Calculated properties

crystal	system	functional	remark	most stable charge state from VBM to CBM of ML WSe2 [e]
O vacancy near the interface of a-Al2O3 on ML WSe2	3.2 Å into the amorphous Al2O3 from interface 1, at a site bonded to 4 Al	HSE06+D3(BJ)	one site in one model; shallow levels aren't counted; includes a wider rearrangement of the stack; the defect moves or rebonds away from this site; a lower structure may be missing	2